DFT results

Calculations on the etch reaction 1/2 Y2O3(s) + 3 HCl(g) + PEt3(g) → YCl3(PEt3)(g) + 1.5 H2O(g) of Y₂O₃ bulk (Ia-3) with r2SCAN+rVV10 yield an energy of the overall reaction per atom removed of -0.40 eV.